Computed values

AlMe3 adsorbed on hydroxylated anatase TiO2(001), with 4.7 terminal OH per nm², coverage 0.78 per nm², reacted: split into AlCH3 (on O) and C2H6 (unbound), 2 Al-C bonds opened and 1 C-C bond formed
functional: RPBE-D3//r2SCAN+rVV10
remark: not checked against measurements; electrons probably enter the slab's conduction band, so it's sensitive to the cell and method; the real surface's reconstruction is left out; counts from the monomer, though the vapour can be largely dimers; other products may be lower
reactive adsorption energy E_ads vs. gas-phase adsorbate (more negative = stronger binding): -2.14 eV

amorphous SiO2 with 4.1 OH per nm², reaction O-[C3H9Si]* + SiH2(NEt2)2 → O-SiH2(NEt2)* + [C3H9Si]NEt2 (SiH2(NEt2)2 = bis(diethylamino)silane) at a full inhibitor layer of (dimethylamino)trimethylsilane (bound by SiMe3(NMe2) + H* → SiC3H9* + C2H7N; 2.8 per nm²), less one molecule per cell,, 1.45 nm² cell
functional: ωB97M-V//r2SCAN+rVV10
remark: not checked against measurements; one patch of a glass that a learned potential made; the slab has a lower form
ΔE_rxn (separated reactants → adsorbed products): 0.02 eV
overall energy change of reaction from isolated reactants to isolated products: 0.08 eV

fluorite-type nickel disilicide, phosphorus substitutional on silicon
functional: PBEsol
remark: not checked against measurements
formation energy change ΔE_form for a -1.5% hydrostatic change in cell volume: 17 meV
formation energy change ΔE_form for a +1.5% hydrostatic change in cell volume: -16 meV
ΔE_f at -2% biaxial strain in the (001) plane: 22 meV
ΔE_f at +2% biaxial strain in the (001) plane: -3 meV
ΔE_f at -1% strain under uniaxial stress along [100]: 3 meV
ΔE_f at +1% strain under uniaxial stress along [100]: -1 meV

gas-phase dissociative ionization e⁻ + Ti(C5Me5)(OMe)2 → Ti(C5Me5)(OMe)⁺ + OCH3 + 2 e⁻
functional: PBE0-D3(BJ)//ωB97X-D3(BJ)
remark: not checked against measurements
thermochemical threshold at 0 K: 9.76 eV

dangling bond on nitrogen bridging two silicon atoms, with hydrogen introduced, near the interface of a Si3N4 film on (001)-oriented Si, within non-crystalline Si3N4, 4.2 Å from interface no. 2
functional: HISS
remark: one site in one model; shallow levels aren't counted; a lower structure may be missing
stable charge state throughout the Si band gap: 0.00 e

zinc blende Ge0.5Si0.5, zinc substitutional on germanium, modeled as ordered, q = -2 defects at 1E20/cm³, no phonon scattering by electrons or holes
functional: HSE06 (partly with r2SCAN force constants) + T-matrix and Boltzmann transport
remark: the same calculation in r2SCAN missed its lab check on dopants that give free carriers; the real, disordered material conducts heat much less well
defect contribution to the mean phonon scattering rate at 0.5 THz: 0.0065 ns⁻¹
defect contribution to the mean phonon scattering rate at 1 THz: 0.10 ns⁻¹
defect contribution to the mean phonon scattering rate at 1.5 THz: 0.56 ns⁻¹
defect contribution to the mean phonon scattering rate at 2 THz: 2.6 ns⁻¹
defect contribution to the mean phonon scattering rate at 3 THz: 52 ns⁻¹
defect contribution to the mean phonon scattering rate at 4 THz: 36 ns⁻¹

NH(a) → H(a) + N(a) dissociation step on the Co/Si-terminated CoSi(100) facet
functional: RPBE//rev-vdW-DF2
barrier height from the adsorbed reactant to the transition state: 1.49 eV

Ir-Al compound IrAl in No. 221, freestanding 0.44-nm-diameter nanowire oriented along the [111] direction, 6 atoms/cell, cell formula Al3Ir3, 300 K, I ∥ wire axis
functional: RPBE on rescaled r2SCAN geometries
remark: not checked against measurements
ballistic conductance G_b: 2.33 G₀
area-normalized ballistic conductance: 1.14 ×10¹⁵ S/m²
per-area ballistic conductance ratio (G/A)/(G/A)_bulk: 3.49
conductivity normalised by its bulk value at the same constant τ: 2.10
G↑/(G↑ + G↓) in the ballistic limit (↑ = majority spin): 43 %

bare TiN(100), O atom (bonded to C; 6.2 Å above the adsorbate-free surface's top heavy atom) of intact adsorbed Mo(CO)6, coverage 0.86 per nm²
functional: r2SCAN ΔSCF on r2SCAN+rVV10 geometries
remark: not checked against measurements
initial-state part of the O 1s shift (relative to O bonded to C in gaseous hexacarbonylmolybdenum, after adding the adsorbate-free surface's work function): -1.43 eV

gas-phase dissociation BMe2(SMe) → BMe2 + SMe
functional: CCSD(T)//ωB97X-D3(BJ)
remark: not checked against measurements
bond dissociation energy at 0 K: 4.58 eV

the gas-phase dissociative ionization e⁻ + GaCl3(NH3) → GaCl2(NH3)⁺ + Cl + 2 e⁻
functional: B2GP-PLYP-D3(BJ)//ωB97X-D3(BJ)
remark: not checked against measurements
thermochemical threshold at 0 K: 11.10 eV

bare TiN(100) versus amorphous Si3N4 with 4.3 NH2 and 4.3 NH per nm², initial uptake of tricarbonyl(2,3-dimethylbutadiene)ruthenium after the inhibitor trimethoxy(propyl)silane (100 Pa; a full layer wherever it stays), precursor at 10 Pa
functional: transition-state theory on r2SCAN+rVV10 (no better than guessing on published processes)
remark: this method missed its lab check on sticking probabilities; first steps on ideal surfaces, not a film's selectivity; one patch of a glass that a learned potential made; the slab has a lower form; this approach missed its lab check on selectivity
log10 of the uptake rate on TiN(100) over that on Si3N4 at 250 °C: 14.6
log10 of the uptake rate on TiN(100) over that on Si3N4 at 350 °C: 12.9

tetragonal (P4mm) KNbO3(001) sandwiched between IrO2-terminated SrIrO3(001) electrodes under short-circuit conditions, thickness 17 cation planes, terminated by KO, SrIrO3 in the cubic perovskite structure strained to match the ferroelectric, abrupt junctions, single-domain state
functional: r2SCAN+rVV10
remark: not checked against measurements
zero-field out-of-plane polarisation of the structure at the centre of the film: 20.8 μC/cm2
out-of-plane strain at the film centre with respect to bulk constrained to the same in-plane lattice: -1.3 %
mean cation–anion relative polar displacement along the plane normal in the bulk: 0.14 Å

carbon in No. 227, C PKA, T = 0 K, 184 atoms, CN = 4 (C), initial velocity along [-1 -0.48 0.9], 16° off the PKA→bonded neighbor vector, impact parameter b = 0.4 Å to C 1.5 Å ahead
functional: r2SCAN molecular dynamics
remark: not checked against measurements; run without spin, though a magnetic state lies lower
stored energy of the relaxed damage for a recoil energy of 56.3 eV: 16.54 eV

the gas-phase dissociative electron attachment e⁻ + IrCp(N2) → Ir(N2)⁻ + Cp
functional: r2SCAN-D4//ωB97X-D3(BJ)
remark: not checked against measurements; a ground state's spin is unsure
thermochemical threshold at 0 K: 2.23 eV

free-standing rs-MgO(210) (bulk space group Fm-3m, thickness of 16 cation layers), 2×1 slab model with a 39 Å² cross section, 4 H2O added to each of its two faces
functional: PBEsol on r2SCAN+rVV10 geometries
remark: not checked against measurements
energy relative to the bulk rock salt (Fm-3m) phase and free H2O at 0 K: -93.4 meV per cation